compound, symmetry, system, functional, remark, isotropic ⁶⁹Ga hyperfine coupling a [MHz], axial ⁶⁹Ga hyperfine coupling b (A∥ = a + 2b) [MHz]
wurtzite GaN, P63mc, "Mn on Ga's site next to a vacancy of N, charge 0, spin 5/2, about Cs symmetry, nucleus: Ga with 4 N at 1.92 to 1.96 Å, 3.29 Å from the atom with the most spin, mean of 2 alike", PBEsol on HSE06 geometries, the isotropic part lacks core polarization, 13.2, 0.73